{"formula": "tetragonal VAu3 intermetallic", "sg": "#139", "xc": "r2SCAN", "remark": "not the ground state", "energy of formation [eV per atom]": -0.06}
{"formula": "tetragonal magnesium palladium ruthenium germanide (MgPdRuGe2)", "sg": "#119", "xc": "PBEsol", "energy of formation [eV per atom]": -0.32}
{"formula": "tetragonal K3Rb2AuO2Te", "sg": "#115", "xc": "r2SCAN+D3(BJ)-ATM", "energy of formation [eV per atom]": -1.21}
{"formula": "tetragonal Au2Mn intermetallic", "sg": "#139", "xc": "TPSS", "remark": "doubtful: it includes the strain energy of another functional's geometry", "energy of formation [eV per atom]": -0.12}
{"formula": "LaInOSe2", "sg": "Aem2", "xc": "MACE-MPA-0 (machine-learned potential)", "energy of formation [eV per atom]": -1.87}
{"formula": "tetragonal gold manganese telluride (Au4MnTe4)", "sg": "#121", "xc": "r2SCAN+rVV10", "energy of formation [eV per atom]": -0.08}
{"formula": "SrScF5", "sg": "Immm", "xc": "TPSS", "remark": "doubtful: it includes the strain energy of another functional's geometry", "energy of formation [eV per atom]": -3.94}
{"formula": "Ba2Lu2O5", "sg": "C2/m", "xc": "SCAN", "remark": "doubtful: it includes the strain energy of another functional's geometry", "energy of formation [eV per atom]": -3.39}
{"formula": "Cu4MgHgSn2Se4Te4", "sg": "Amm2", "xc": "vdW-DF2", "remark": "doubtful: it includes the strain energy of another functional's geometry", "energy of formation [eV per atom]": -0.25}
{"formula": "tetragonal dysprosium copper nickel germanide (DyCuNiGe2)", "sg": "#119", "xc": "PBEsol", "energy of formation [eV per atom]": -0.62}
{"formula": "tetragonal NiAgAl4 intermetallic", "sg": "#123", "xc": "WC", "remark": "doubtful: it includes the strain energy of another functional's geometry", "energy of formation [eV per atom]": -0.24}
{"formula": "cubic sodium strontium cobalt hydride (NaSrCoH6)", "sg": "#216", "xc": "SCAN", "energy of formation [eV per atom]": -0.51}